First-principles data

Calculations on C_O in monoclinic zirconia (charge -1, spin 1/2, on the O site with 4 Zr at a mean 2.21 Å, about C1 symmetry, nucleus: Zr with 6 O at 2.05 to 2.31 Å and 1 C at 2.28 Å, 2.28 Å from the atom with the most spin) with r2SCAN on HSE06 geometries (remark: this charge is never the stable one) yield a quadrupole coupling eQVzz/h of ⁹¹Zr of -21.5 MHz and a net spin on the atom (in its Voronoi cell) of 0.090 electrons.
With PBEsol on HSE06 geometries, we obtain for the (Al_Zr + v_O) complex in ordered Hf0.5Zr0.5O2 (Pc, #7) (polar orthorhombic phase, Hf and Zr in alternate (001) planes, charge +2, spin 1/2, on the O site with 2 Hf and 2 Zr at a mean 2.19 Å, about C1 symmetry, nucleus: Zr with 7 O at 2.04 to 2.51 Å, 2.51 Å from the atom with the most spin) a quadrupole coupling eQVzz/h of ⁹¹Zr of -35.5 MHz and a net spin on the atom (in its Voronoi cell) of -0.005 electrons.